When Ag2CdSiTe3S (Cm) is calculated with GW (G₀W₀@r2SCAN), the theoretical electronic band gap is 1.35 eV.
When C6H4MoN6O8Zn2 (I-42m) is calculated with r2SCAN+rVV10, the energy separation ΔE to the next valence band is 0.00 eV.
We ran r2SCAN on NiRu2Al3 (P4/mmm) and found that its width of the hyperbolic region is 0.00 eV and its mean interband ε″ (800–2500 nm) is 28.
We ran r2SCAN+rVV10 on BaLaTe2 (P6_3/mmc) and found that its CIELAB lightness is 44, its redness (a*) is 4, its CIE 1976 b* coordinate is -16 and its C*_ab is 17.
We ran r2SCAN+U shifted to the HSE06 gap on TlU3O9 (Cmmm) and found that its direct absorption edge (α = 1 μm⁻¹) is 4.09 eV, its theoretical onset energy in excess of the band gap E_g is 1.29 eV, its direct absorption edge (α = 10 μm⁻¹) is 4.23 eV, its α_dir(589 nm) is 0.00 per μm and its ideal solar cell efficiency η (thickness L = 0.5 μm, direct absorption) is 1.2 %.
When Ba2GeAs2 (P2_1/c) is calculated with r2SCAN+SOC, the hole-band spin splitting is 0.00 meV, the linear-in-k valence-band spin-splitting parameter is 0.00 eV Å, the spin-orbit-induced spin splitting in the conduction band is 0.00 meV and the coefficient α of the linear-in-k spin splitting in the conduction band is 0.00 eV Å.
We ran r2SCAN+rVV10 on C19H13N5O2 (Cc) and found that its carbon 2p occupation number per atom is 2.7, its normalized first moment of the occupied C 2p projected density of states about the VBM is -4.72 eV, its hydrogen 1s occupation number per atom is 0.7, its normalized first moment of the occupied H 1s projected density of states about the VBM is -5.59 eV, its oxygen 2p occupation number per atom is 4.7 and its normalized first moment of the occupied O 2p projected density of states about the VBM is -3.46 eV.
When La8SnBi5 (I-4) is calculated with r2SCAN+rVV10, the Fermi-level DOS including spin-orbit effects is 0.63 per eV per atom.